Computed values

At the DFT-HSE06 level, TiAuAl (space group F-43m) (remark: doubtful: it includes the strain energy of another functional's geometry) shows a formation energy of -0.5 eV per atom. According to r²SCAN+rVV10, Mn2Co3Al (space group Cmmm) has a density of states within about 0.2 eV of the Fermi level of 0.410 states/eV per atom, a spin polarisation near the Fermi level of 63.61 % and a largest spin moment on one atom of 2.981 μB. According to DFT-PBEsol, Pt substituting for Ni in PdNiF6 (space group R-3) (1 in 4) has a substitution energy of 2.2 eV. According to HSE03, Rh2NiInC (space group P4/mmm) has a volume of 13 Å³ per atom.